Q: What does PBEsol give for KRb5Au2Br4 (space group C2/m)?
A: The incompressibility is 13 GPa.

Task: estimate the r2SCAN result for Na2InGaSe4 (space group No. 82).
Answer: incompressibility 29 GPa